DFT results

- ordered Mg0.5Zn0.5O [Pmc21], (010)-oriented surface, 16.8-Å-thick slab: DFT (PBEsol) electron affinity (EA) 3.55 eV
- Zn2CaSb2 [P-3m1], (11-20)-oriented surface, 6.6-Å-thick slab: DFT (PBEsol) electron affinity (EA) 3.65 eV
- zinc-blende Si0.5Sn0.5, (110)-oriented surface, 4.3 Å layer with hydrogen surface passivation: HSE06@PBE electron affinity (EA) 2.80 eV
- zirconium(IV) sulfide (ZrS2) [Pca21], (100)-oriented surface, 12.8-Å-thick slab: DFT-LDA electron affinity (EA) 3.40 eV